{"formula": "HfZr3Mo2Si4", "sg": "Immm", "xc": "HSE", "density of states within about 0.4 eV of the Fermi level [states/eV per atom]": 0.274}
{"formula": "ordered Sc2MnFeSi1.5Ge0.5", "sg": "Pm", "case": "under biaxial strain of +3% in the (010) plane", "xc": "MACE-MPA-0 (machine-learned potential)", "remark": "doubtful: it relaxed to a cell whose proportions differ from the given one's by over 8%", "volume [Å³/atom]": 15.8}
{"formula": "VGe2", "sg": "P6_222", "case": "under biaxial strain of +2% in the (0001) plane", "xc": "r²SCAN", "remark": "doubtful: the average over energy may be far from the value at the Fermi level itself, and can even change the other way", "density of states within about 0.2 eV of the Fermi level [states/eV per atom]": 0.562}
{"formula": "TaW2Sn", "sg": "Ama2", "xc": "GGA-PBEsol", "volume [Å³/atom]": 16.9}